Simulation summary

W2S3Se [Cm, monoclinic], sheet, 2 layers by PBE+D3(BJ) → calculated E_gap 1.18 eV